DFT results

[rev-vdW-DF2] the reaction SiClN(CH3)2* → SiN(CH3)2* + Cl* on Co/Si-terminated CoSi2(110): Si-Cl bond length in the transition state (breaking bond) = 2.79 Å, magnitude of the imaginary vibrational wavenumber at the saddle point, slab kept rigid = 37 cm-1, net Bader charge of the adsorbate at the transition state = -0.25 e, zero-point energy correction to the forward activation energy = -0.03 eV